{"compound": "KTlPb", "space_group": "Imma", "method": "r2SCAN+rVV10", "volume [Å³/atom]": 33.4}
{"compound": "thallium fluoride", "space_group": "P4/nmm, tetragonal", "method": "the static χ⁽²⁾, static, by perturbation theory", "largest static d for like polarisations [pm/V]": 0.00, "powder-averaged static d [pm/V]": 0.00}